First-principles data

Q: What does PBEsol give for CoFe3MnNi3 (Amm2) (periodic 1/1 multilayer)?
A: The average bond length from Ni to its 8 closest atoms is 2.442 Å.